Calculated properties

Compound  Symmetry  Method  Volume [Å^3/atom]
KTl2NbSe4  I-42m  vdW-DF-cx  30.8
ZrW2Mo2C5  P3m1  MACE-MPA-0 (machine-learned potential)  10.8